Computed values

AlInSe3 (Cc, no. 9) by SCAN (remark: doubtful: it includes the strain energy of another functional's geometry) -> ΔEf -0.80 eV/atom
Cl3FK2V (Immm, no. 71), Br_Cl (next to 1 V), 1 out of 15 by r2SCAN (remark: not the ground state) -> energy of substitution 0.41 eV
Cl6Ge2Mn (C2/m, no. 12), neutral H_i, 27-atom simulation cell, with respect to the elemental phases by r2SCAN+rVV10 -> ΔEf 1.59 eV
ZrNi4Ga (F-43m) by HISS -> electronic density of states near the Fermi level (within about 0.4 eV) 0.541 states/eV per atom
GaSe (P-6m2, no. 187), Na_Ga (site 1 of 2), 1 out of 16 by PBEsol (remark: doubtful: it includes the strain energy of another functional's geometry) -> energy of substitution 0.91 eV
L12 AuCu3 (Pm-3m, no. 221), Y_Au, 1 out of 8 by vdW-DF3-opt1 (remark: doubtful: it includes the strain energy of another functional's geometry) -> energy of substitution 0.12 eV
HfIrCoIn (F-43m), (110) surface, 6.7 Å film by HSE06 (remark: doubtful: it includes the strain energy of another functional's geometry) -> surface energy per unit area 1.96 J/m2
S3Sn2Te (P1, no. 1), As_Te (site 1 of 2), 1 out of 4 by HSE06+D3(BJ) (remark: doubtful) -> energy of substitution 0.76 eV
DyRh2Si2 (I4/mmm), (100) surface, 4.0 Å film by PBEsol -> magnetization M 0.93 μB/atom
Sb2SeY3 (P-3m1, no. 164), P_Se, 1 out of 4 by HSE06 -> electronic density of states near the Fermi level (within about 0.4 eV) 0.225 states/eV per atom
AlAsB2PSb (Cm, no. 8) by HSE06 -> average distance between each P atom and its closest neighbour 2.040 angstrom, average distance between each As atom and its closest neighbour 2.147 angstrom
Cr2AlC (R-3m) by HSE12s -> electronic density of states near the Fermi level (within about 0.2 eV) 0.254 states/eV per atom, spin polarization ratio near the Fermi energy -11.56 %, highest spin magnetic moment among all atomic sites 2.625 μB
F3InTl (I4/mmm, no. 139), (100) slab, 8.6-Å-thick slab by r2SCAN -> ionisation energy 5.82 eV
NaRbSe (P4/nmm, no. 129), (100) slab, 4.8-Å-thick slab by PBEsol -> surface energy per unit area 0.27 J/m2
Pd6ScTa (P4/mmm, no. 123) by MS1 -> calculated bandgap energy 0.00 eV
Ti2W2AlC3 (P63mc) by HSE06 -> stiffness matrix element C33 406.9 GPa, stiffness matrix element C44 187.3 GPa, VRH Poisson's ratio 0.205
AlHf2Ni9 (P4/mmm, no. 123), neutral Va_Ni (site 4 of 4), supercell size: 48 atoms by r2SCAN+rVV10 -> electronic density of states near the Fermi level (within about 0.4 eV) 0.633 states/eV per atom
Sb3Se2 (R-3m), Te substituting for Se, 1 in 14 by r2SCAN+rVV10 -> electronic density of states near the Fermi level (within about 0.4 eV) 0.482 states/eV per atom
C2N2NbTa3 (P-6m2, no. 187), neutral Va_Nb, supercell size: 32 atoms by r2SCAN -> avg. 1NN radial relaxation around the defect (+ outward, − inward) 0.128 angstrom, largest displacement magnitude among host-lattice atoms 0.150 angstrom
Mg2ZnZr2, (001) thin film, ca. 10 Å thick, in the ordered crystal's own setting, outermost Mg sites occupied by Cd by vdW-DF2 -> electron work function 4.00 eV
BiSbSeTe2 (R-3m), sheet, 1 layer by HISS+SOC (remark: doubtful) -> conduction band minimum below the vacuum level 4.88 eV
Hf6PdGa2 (P-62m) by r2SCAN -> ΔEf -0.44 eV/atom
Mg2Cd3HgTe6 (P-4m2), Be substituting for Mg, 1 in 8 by PBEsol -> energy of substitution 1.24 eV
CoPt8 (I4/mmm, no. 139) by PBEsol -> lattice constant a 8.241 angstrom, unit cell dimension c 3.872 angstrom, volumetric mass density 20.45 g/cm³, avg. NN distance rNN 2.697 angstrom, average distance between Pt and its 12 nearest neighbours 2.749 angstrom